DFT results

Calculations on Sn2V in Fddd, No. 70 ([010] axis strained uniaxially by -0.8%) with GGA-PBEsol yield a density of electronic states g(E) within roughly 0.4 eV on either side of the Fermi level of 0.684 states/eV per atom, an energy difference ΔE with respect to the unstrained lattice of 0.591 meV/atom and a uniaxial stress (+ tensile, − compressive) of -1.263 GPa.
With GGA-PBEsol, we obtain for Si2CGe in P3m1, No. 156 (-1% equibiaxial strain in (0001)) a density of electronic states g(E) within roughly 0.4 eV on either side of the Fermi level of 0.245 states/eV per atom, an energy difference ΔE with respect to the unstrained lattice of 1.724 meV/atom and a direction-averaged in-plane stress σ_ip (positive for tension) of -1.101 GPa.
Calculations on NbZrN2 in P-3m1, No. 164 with LAK yield a density of electronic states g(E) within roughly 0.4 eV on either side of the Fermi level of 0.404 states/eV per atom.
Calculations on HfZrVN3 in P3m1 with r²SCAN (remark: doubtful) yield a density of electronic states g(E) within roughly 0.4 eV on either side of the Fermi level of 0.549 states/eV per atom.
With GGA-PBE, we obtain for IrCo3Si8 in Cmmm, No. 65 a density of electronic states g(E) within roughly 0.4 eV on either side of the Fermi level of 0.334 states/eV per atom.
Calculations on CsMnP in P4/nmm (no spin) with MS2 yield a density of electronic states g(E) within roughly 0.4 eV on either side of the Fermi level of 1.153 states/eV per atom.
Calculations on TaSi5C6 in P3m1, No. 156 (-1.6% equibiaxial strain in (11-20)) with LAK yield a density of electronic states g(E) within roughly 0.4 eV on either side of the Fermi level of 0.139 states/eV per atom.
With DFT-LDA, we obtain for spinel magnesium ferrite (remark: not the ground state) a density of electronic states g(E) within roughly 0.4 eV on either side of the Fermi level of 0.488 states/eV per atom, a near-E_F spin polarization of 2.15 % and a maximum local spin moment of 4.092 μ_B. Experimentally, it has an ordered moment of 3.89 μB (spinel, for Fe, Fe3+ on tetrahedral A site, 14 mol% Mg on A sites, neutron diffraction).